Calculated properties

DFT-LDA gives a (10-10) film of Hf (about 11 Å thick, with Zr for the outermost Hf) an electronic density of states near the Fermi level (within about 0.2 eV) of 1.357 states/eV per atom. DFT (PBEsol) predicts that the (010) surface of TiB (space group Pnma) (6.1 Å film) has an electronic density of states near the Fermi level (within about 0.2 eV) of 0.671 states/eV per atom. AM05 predicts that a (100)-oriented film of TiAl4 (~11 Å thick ({210} of the parent cubic lattice)) has an electronic density of states near the Fermi level (within about 0.2 eV) of 0.554 states/eV per atom. rSCAN predicts that the (0001) dhcp aluminum surface (slab thickness = 11.6 Å) has an electronic density of states near the Fermi level (within about 0.2 eV) of 0.460 states/eV per atom. DFT (PBEsol) predicts that the (110) surface of AgCuIn4 (space group Cmme) (9.4 Å film) has an electronic density of states near the Fermi level (within about 0.2 eV) of 0.420 states/eV per atom. r2SCAN meta-GGA gives TaNbC2 (space group R-3m) an electronic density of states near the Fermi level (within about 0.2 eV) of 0.330 states/eV per atom and a mean Fermi speed of 7.687 10⁵ m/s. DFT (PBEsol) gives TiTaGe2Si2 (space group F222) an electronic density of states near the Fermi level (within about 0.2 eV) of 0.281 states/eV per atom. DFT (PBEsol) predicts that the (10-10) MnNiTe2 surface (space group P-3m1) (slab thickness = 3.5 Å) has an electronic density of states near the Fermi level (within about 0.2 eV) of 0.727 states/eV per atom, a near-EF spin polarization of -26.82 % and a largest local spin magnetic moment μ_spin of 3.715 μ_B. revPBE gives the (111) cobalt surface (space group Fm-3m) (slab thickness = 8.1 Å) an electronic density of states near the Fermi level (within about 0.2 eV) of 0.821 states/eV per atom, a near-EF spin polarization of -63.31 % and a largest local spin magnetic moment μ_spin of 1.825 μ_B. AM05 predicts that the (001) surface of VPtNi (space group C2/c) (8.5 Å film) has an electronic density of states near the Fermi level (within about 0.2 eV) of 1.115 states/eV per atom. DFT (PBE) predicts that a (001)-oriented film of nickel germanide (thickness ≈ 9 Å) (remark: doubtful) has an electronic density of states near the Fermi level (within about 0.2 eV) of 0.482 states/eV per atom. optB88-vdW predicts that the (100) surface of AgCu2Al3 (space group C2) (6.8 Å film) (remark: doubtful) has an electronic density of states near the Fermi level (within about 0.2 eV) of 0.364 states/eV per atom.